We ran r2SCAN ΔSCF on r2SCAN+rVV10 geometries on a surface Cu atom (bonded to 9 Cu, and to C of the adsorbate; 0.2 Å above the adsorbate-free surface's top heavy atom; one of 4 alike) beside intact adsorbed Co2(CO)8 on clean (111) surface of copper (θ = 1.14 nm⁻²) (remark: its lab check passed, but had no case like this; at best metastable, as a reacted form is lower) and found that its binding energy of the Cu 2p3/2 photoemission line (zero at the Fermi level, calibrated using one measured line) is 933.16 eV, its ΔBE(Cu 2p3/2) vs. the substrate peak is 0.36 eV, its ΔBE_initial(Cu 2p3/2) vs. substrate peak is 0.57 eV and its final-state relaxation term in BE(Cu 2p3/2) − BE(substrate Cu 2p3/2) is -0.21 eV.